Q: What does r2SCAN+rVV10 give for NbK₆As₃O (space group No. 198)?
A: The formation enthalpy is -0.97 eV per atom.

Task: estimate the DFT (r2SCAN) result for Hf5Fe4Pd (space group P4/mmm).
Answer: logarithmic derivative of the magnetic moment with respect to volume 3.48 and modulus of hydrostatic compression 152 GPa

Q: What does hybrid DFT (HSE06) give for BiBa₄AsBr₂ (space group No. 10)?
A: The calculated minimum direct band gap is 1.26 eV, the calculated band gap including spin-orbit coupling is 0.93 eV and the calculated lowest direct bandgap including spin-orbit interaction is 0.93 eV.

Task: estimate the DFT (r2SCAN) result for Sc2PtAg (space group P4/mmm).
Answer: free-carrier plasma frequency 5.57 eV, Fermi velocity vF (rms) 5.80 ×10⁵ m/s, ρλ 9.69 ×10⁻¹⁶ Ω m², lowest free-carrier plasma energy 5.44 eV, Drude plasma energy (maximum over directions) 5.83 eV and ρλ product along the best axis 9.02 ×10⁻¹⁶ Ω m²

Q: What does DFT (r2SCAN) give for InCoLa₆ (space group No. 12)?
A: The absolute value of eQV_zz/h at the indium nucleus is 40.3 MHz and the maximum indium nuclear quadrupole resonance (NQR) frequency is 6.62 MHz.

Task: estimate the DFT (r2SCAN) result for Ir₃Fe₅ (space group No. 65).
Answer: mean imaginary part of the interband dielectric function from 800 to 2500 nm 44

Task: estimate the DFT (r2SCAN) result for Cu₆Y₂La (space group No. 191).
Answer: C11 129 GPa, C12 89.5 GPa, C13 58.7 GPa, C33 86.4 GPa and C44 14.6 GPa

Q: What does r2SCAN+U give for WLaBa₂O₆ (space group No. 14)?
A: The absolute value of eQV_zz/h at the lanthanum nucleus is 37.6 MHz, the maximum lanthanum nuclear quadrupole resonance (NQR) frequency is 7.94 MHz, the principal component of the electric field gradient at the tungsten site is 12.3 ×10²¹ V/m² and the electric field gradient asymmetry η at the tungsten nucleus is 0.44.

Task: estimate the r2SCAN+rVV10 result for Bi₃SnBa₂ (space group No. 62).
Answer: N_5d(EF) of Ba in states/(eV·Ba atom) 0.20, N_5s(EF) of Sn in states/(eV·Sn atom) 0.081, N_5p(EF) of Sn in states/(eV·Sn atom) 0.29, N_6s(EF) of Bi in states/(eV·Bi atom) 0.021 and N_6p(EF) of Bi in states/(eV·Bi atom) 0.34

Task: estimate the r2SCAN+U result for K3MnBrF6 (space group P4/mbm).
Answer: magnetisation μ0M 0.17 T

Task: estimate the DFT (r2SCAN) result for RhInLa₂O₆ (space group No. 14).
Answer: formation enthalpy -2.58 eV per atom

Q: What does DFT (r2SCAN) give for Zr₇O₁₁N₂ (space group No. 1)?
A: The C44 is 76.2 GPa, the C55 is 83.3 GPa, the C66 is 75.1 GPa, the C14 is 4.1 GPa, the C15 is -42.5 GPa and the C16 is -5.6 GPa.